First-principles data

Formula & Space group & Case & Method & Result \\
\hline
Hf2GaC & P63/mmc & neutral Hf vacancy, Hf-rich & r2SCAN & defect formation energy without geometry optimisation 6.13 eV \\
YAg2In & Fm-3m & neutral V_{Y} defect, Y-rich chemical potentials & r2SCAN & defect formation energy without geometry optimisation 2.88 eV; total magnetic moment change ΔM 0.0 Bohr magnetons \\
VO(PO4) & P4/n & neutral P vacancy, P-rich & r2SCAN+rVV10 & defect formation energy without geometry optimisation 16.28 eV; total magnetic moment change ΔM 1 Bohr magnetons \\
RuB & P-6m2 & neutral Ru vacancy, Ru-rich & r2SCAN & defect formation energy without geometry optimisation 4.22 eV; total magnetic moment change ΔM 0.0 Bohr magnetons \\
Y6N5 & C2/m & neutral V_{N} defect, N-rich environment, lattice site 4h, frac. coords 0 0.17 0.5 & r2SCAN & defect formation energy without geometry optimisation 4.73 eV \\
Nb3Se4 & P63/m & neutral Se vacancy, site 2c at 1/3 2/3 0.25, Se-rich & r2SCAN & defect formation energy without geometry optimisation 3.63 eV; total magnetic moment change ΔM 0.0 Bohr magnetons \\
RhIn3 & P42/mnm & neutral V_{In} defect, In-rich chemical potential, lattice site 4c, frac. coords. [0, 0.5, 0] & r2SCAN & defect formation energy without geometry optimisation 1.54 eV; total magnetic moment change ΔM 0.0 Bohr magnetons \\
Zr3Zn3C & Fd-3m & neutral V_{Zr} defect, Zr-rich chemical potentials & r2SCAN & defect formation energy without geometry optimisation 3.93 eV; total magnetic moment change ΔM 0.0 Bohr magnetons \\